Calculations on LaPt2Al (R-3m, no. 166) with PET-OMAD-S (machine-learned potential) (remark: without LO-TO splitting) yield a top optical phonon of 309 cm⁻¹.